Q: What does r²SCAN give for double perovskite Sr2CaTeO6?
A: The calculated density is 5.23 g/cc, the formation energy with respect to competing phases is -39 meV atom⁻¹ and the energy of cohesion is 5.12 eV/atom.